r²SCAN+rVV10 predicts that the SmSI(0001)/CuGaSe₂(110) interface has a separation work of 0.187 J/m2, a shortest distance across the interface of 3.67 angstrom and an interface dipole of -0.128 eV. r²SCAN+rVV10 predicts that the AgYTe₂(100)/TiO₂(100) (P4₂/mnm) interface, fit 2 has a separation work of 0.682 J/m2, a shortest distance across the interface of 2.17 angstrom and an interface dipole of 0.330 eV. r²SCAN+rVV10 gives the SnO(001)/cubic LaAlO₃(100) interface a separation work of 0.692 J/m2, a shortest distance across the interface of 2.12 angstrom and an interface dipole of 1.36 eV. r²SCAN+rVV10 gives the PdSb₂(100)/zinc-blende BN(110) interface (remark: this method failed a lab check: work of separation) a separation work of 0.361 J/m2. r²SCAN+rVV10 gives Cmcm YSi(001) on Pnma YScO3(001) (remark: this method failed a lab check: work of separation) a separation work of 1.43 J/m2. r²SCAN+rVV10 gives the Zr₃O(0001)/RhSi(111) interface a separation work of 4.87 J/m2, a shortest distance across the interface of 2.68 angstrom and a contact potential V_c of -0.193 eV. r²SCAN+rVV10 gives the Nb₂Se₉(001)/cubic CdS(100) interface a separation work of 0.606 J/m2 and a shortest distance across the interface of 2.30 angstrom. r²SCAN+rVV10 predicts that Pm-3n Nb3Sn(100) on Pm-3m CsPbF3(100) (remark: this method failed a lab check: work of separation) has a separation work of 1.30 J/m2. r²SCAN+rVV10 predicts that the Pt(100)/Y₂BiO₂(001) interface, fit 3 has a separation work of 4.09 J/m2, a shortest distance across the interface of 2.76 angstrom and a contact potential V_c of 1.77 eV. r²SCAN+rVV10 predicts that Ru(0001)/Al-terminated LiAlO₂(101) (remark: this method failed a lab check: a work of adhesion's change between two substrates) has an ideal work of separation (W_sep) of 1.80 J/m2, an adhesion work (no more than twice the surface energy of the metal) of 1.80 J/m2 and a Young's contact angle of 116 °. r²SCAN+rVV10 gives Rh(001)/MgF₂(110) (remark: this method failed a lab check: a work of adhesion's change between two substrates) an ideal work of separation (W_sep) of 0.710 J/m2, an adhesion work (no more than twice the surface energy of the metal) of 0.714 J/m2 and a Young's contact angle of 140 °. r²SCAN+rVV10 gives the CaO(100)/RbLuO₂(0001) interface a separation work of 0.174 J/m2, a shortest distance across the interface of 3.51 angstrom and an interface dipole of 0.123 eV.